With r²SCAN, we obtain for orthorhombic Sn2Si2CGe3 (Amm2, no. 38) an average distance between each Sn atom and its closest neighbour of 2.246 Å. With r²SCAN, we obtain for triclinic Sn2Ge4Si3C3 (P1, no. 1) an average distance between each Sn atom and its closest neighbour of 2.267 Å.